Calculated properties

Compound & Symmetry & Theory & E(VB) − E(VB−1) [eV] \\
\hline
Al$_5$AgTe$_8$ & F$\bar{4}$3m & r²SCAN+rVV10 & 0.04 \\
GaZrBr5 & C2/c & r²SCAN+rVV10 & 0.47 \\